DFT results

- tetragonal BaCd₂AgZn (I4mm): SevenNet-l3i5 (machine-learned potential) (remark: without LO-TO splitting) top zone-centre optical mode 140 cm⁻¹